Simulation summary

When the (100) surface of Sc5Sb4S (I4/mmm) (8.1 Å film) is calculated with HSE (remark: doubtful: it includes the strain energy of another functional's geometry), the surface energy is 1.03 J/m2.
When the ZrSc2N3(001) surface (Immm, orthorhombic) (14.3-Å-thick slab) is calculated with HSE (remark: doubtful: it includes the strain energy of another functional's geometry), the surface energy is 2.77 J/m2.
We ran PET-OMAD-S (machine-learned potential) on the (010) surface of TaVWSi6 (Fmm2) (11.9 Å film) and found that its surface energy is 2.23 J/m2.
When the VTi2N3(010) surface (P21/m, monoclinic) (7.4-Å-thick slab) is calculated with r²SCAN (remark: doubtful: it includes the strain energy of another functional's geometry), the surface energy is 2.80 J/m2.
We ran GGA-PBEsol on the Fe4RuTi5(110) surface (P4/mmm, tetragonal) (6.3-Å-thick slab) and found that its surface energy is 2.87 J/m2.
We ran vdW-DF3-opt2 on the GaAgCs2Cl6(110) surface (Fm-3m, cubic) (14.3-Å-thick slab) (remark: doubtful: it includes the strain energy of another functional's geometry) and found that its surface energy is 0.30 J/m2.
We ran HISS on the (110) surface of HfTi3Mn2 (P4/mmm) (8.5 Å film) (remark: doubtful: it includes the strain energy of another functional's geometry) and found that its surface energy is 2.49 J/m2.
When the Cs2Se(010) surface (Fdd2, orthorhombic) (4.8-Å-thick slab) is calculated with DFT-LDA (remark: doubtful: it includes the strain energy of another functional's geometry), the surface energy is 0.13 J/m2.
When the SnO2(001) surface (Pnma, orthorhombic) (11.3-Å-thick slab) is calculated with GGA-PBEsol, the surface energy is 0.72 J/m2.
We ran BEEF-vdW on the GaCu7Si2(100) surface (I4/mmm, tetragonal) (5.9-Å-thick slab) (remark: doubtful: it includes the strain energy of another functional's geometry) and found that its surface energy is 1.11 J/m2.
When the CuSrGe(110) surface (I41md, tetragonal) (7.6-Å-thick slab) is calculated with GGA-PBEsol, the surface energy is 0.91 J/m2.
We ran MS-PBEl on the HgBeS2(11-20) surface (R3m, rhombohedral) (7.5-Å-thick slab) (remark: doubtful: it includes the strain energy of another functional's geometry) and found that its surface energy is -0.02 J/m2.
When the (100) surface of InAu3Sn (Pmmn) (3.7 Å film) is calculated with SevenNet-l3i5 (machine-learned potential), the surface energy is 0.45 J/m2.
We ran rMS-RPBEl on the (001) surface of PdPS (P213) (14.5 Å film) (remark: doubtful: it includes the strain energy of another functional's geometry) and found that its surface energy is 0.20 J/m2.
We ran HSE on the ZrPbF6(110) surface (Cmme, orthorhombic) (9.3-Å-thick slab) and found that its surface energy is 0.27 J/m2.
When the LuYO3(11-20) surface (R3c, rhombohedral) (11.4-Å-thick slab) is calculated with GGA-PBEsol, the surface energy is 1.38 J/m2.
When the (001) surface of PtBiS (P213) (9.4 Å film) is calculated with HSEsol+SOC (remark: doubtful: it includes the strain energy of another functional's geometry), the surface energy is 0.45 J/m2.
When the Ni4HfMg3(110) surface (P4/mmm, tetragonal) (8.7-Å-thick slab) is calculated with GGA-PBEsol, the surface energy is 1.45 J/m2.
When the (110) surface of WNi3Zn2 (P4/mmm) (11.3 Å film) is calculated with GGA-PBEsol, the surface energy is 2.38 J/m2.
We ran HSE on the AlSr2GeP(010) surface (P21/m, monoclinic) (16.9-Å-thick slab) and found that its surface energy is 0.86 J/m2.
When the Ga2PtMg6(10-10) surface (P-62m, hexagonal) (20.1-Å-thick slab) is calculated with BEEF-vdW (remark: doubtful: it includes the strain energy of another functional's geometry), the surface energy is 0.85 J/m2.
When the IrLa2(10-10) surface (P-3m1, trigonal) (7.3-Å-thick slab) is calculated with HSE (remark: doubtful: it includes the strain energy of another functional's geometry), the surface energy is 0.91 J/m2.
We ran r2SCAN+D3(BJ)-ATM on the SnCuCa(100) surface (P4/nmm, tetragonal) (8.9-Å-thick slab) and found that its surface energy is 1.02 J/m2.
We ran HSE on the Hf5CN4(110) surface (C2/m, monoclinic) (9.1-Å-thick slab) (remark: doubtful: it includes the strain energy of another functional's geometry) and found that its surface energy is 2.78 J/m2.
We ran r2SCAN+SOC on the Hg2CdS3(100) surface (Imm2, orthorhombic) (8.3-Å-thick slab) (remark: doubtful: it includes the strain energy of another functional's geometry) and found that its surface energy is 0.30 J/m2.
We ran PET-OMat-S (machine-learned potential) on the (010) surface of Pt6Ni5Si (Cmmm) (11.5 Å film) and found that its surface energy is 2.06 J/m2.
When the ZnCd5S2Se4(10-10) surface (P31m, trigonal) (6.3-Å-thick slab) is calculated with GGA-PBEsol, the surface energy is 0.38 J/m2.
When the (100) surface of MgIrZn2 (I-4m2) (7.5 Å film) is calculated with DFT-LDA (remark: doubtful: it includes the strain energy of another functional's geometry), the surface energy is 1.96 J/m2.
When the (110) surface of chalcopyrite GaAlAs2 (I-42d) (18.0 Å film) is calculated with GGA-PBEsol, the surface energy is 0.77 J/m2.
We ran r²SCAN on the Cu2Ag3(101) surface (P4/mmm, tetragonal) (11.1-Å-thick slab) and found that its surface energy is 1.27 J/m2.
We ran TM on the Fe3Mn(0001) surface (P63/mmc, hexagonal) (9.7-Å-thick slab) (remark: doubtful: it includes the strain energy of another functional's geometry) and found that its surface energy is 2.37 J/m2.
We ran PET-OMAD-S (machine-learned potential) on the CaSrNCl(11-20) surface (R3m, rhombohedral) (3.7-Å-thick slab) and found that its surface energy is 0.65 J/m2.